First-principles data

| compound | system | method | remark | transition level above valence band of GaN (+1/-1) [eV] |
|---|---|---|---|---|
| an N vacancy with added S near the interface of Al2O3 on GaN(0001) | 1.5 Å into the GaN from interface 1, the Ga face, (0001), of GaN against Al2O3 | HSE06 hybrid DFT | one site in one model; one charge is only metastable; its depth differs with its charge; this method missed its lab check | 4.06 |